Cs2Cu3HfF12 (R-3m), neutral fluorine self-interstitial (F_i), simulation box of 36 atoms; DFT (PBEsol) (remark: not the ground state); total spin moment ms of the cell: 5 Bohr magnetons; maximum local spin moment: 0.683 Bohr magnetons
SbBrCl3 (P1), sulfur replacing bromine (S_Br) (site 1 of 2), substituted fraction x = 1/6; r2SCAN meta-GGA; total spin moment ms of the cell: 1 Bohr magnetons; maximum local spin moment: 0.651 Bohr magnetons
strontium orthostannate (Cmce), scandium replacing tin (Sc_Sn), 16.7% Sc doping; DFT (PBEsol); total spin moment ms of the cell: 1 Bohr magnetons; maximum local spin moment: 0.180 Bohr magnetons
ZnPVO5 (C2/c), neutral zinc vacancy defect (Va_Zn), simulation box of 32 atoms; r2SCAN+D3(BJ); total spin moment ms of the cell: 6 Bohr magnetons; maximum local spin moment: 1.267 Bohr magnetons
Zn2V3O8 (C2/m), Sb substituting for V (site 1 of 2), 1 in 6; r2SCAN meta-GGA; total spin moment ms of the cell: 2 Bohr magnetons; maximum local spin moment: 1.435 Bohr magnetons
4H-tin disulfide, boron replacing tin (B_Sn), substituted fraction x = 1/8; DFT-LDA; total spin moment ms of the cell: 1 Bohr magnetons; maximum local spin moment: 0.178 Bohr magnetons
MgZn5S5Se (P3m1), bismuth replacing selenium (Bi_Se), substituted fraction x = 1/4; r2SCAN+D3(BJ)-ATM (remark: doubtful: the moment doesn't fit the electron count, so bands are partly filled on this k-mesh); total spin moment ms of the cell: 0.556 Bohr magnetons; maximum local spin moment: 0.139 Bohr magnetons
ilmenite-type magnesium metagermanate (R-3), platinum replacing magnesium (Pt_Mg), substituted fraction x = 1/8; WC; total spin moment ms of the cell: 2 Bohr magnetons; maximum local spin moment: 1.308 Bohr magnetons